First-principles data

When AuIn2 (Fm-3m) is measured, the band gap is 0 eV (a metal, no gap). With PBEsol, we obtain for fluorite-type AuIn₂ a theoretical band gap of 0.00 eV.